Calculated properties

With r²SCAN on HSE06 geometries, we obtain for hafnium substituting for aluminum next to zirconium substituting for aluminum in α-Al₂O₃ [R3̄c, No. 167] (spin-1/2 center with charge +1 and roughly C3 symmetry) a sum of Al atomic spin populations of 0.02 electrons, a sum of Hf atomic spin populations of 0.26 electrons, a sum of O atomic spin populations of 0.29 electrons and a sum of Zr atomic spin populations of 0.42 electrons.